Calculated properties

Cl8 Eu1 Sr3 (I4/mmm, no. 139) by r2SCAN+rVV10 => Sr root mean square displacement (1D RMSD) at 298 K 0.114 Å, Eu root mean square displacement (1D RMSD) at 298 K 0.115 Å, Cl root mean square displacement (1D RMSD) at 298 K 0.123 Å
Ga2 La1 (P6/mmm, no. 191) by DFT (r2SCAN) => La root mean square displacement (1D RMSD) at 298 K 0.082 Å, Ga root mean square displacement (1D RMSD) at 298 K 0.105 Å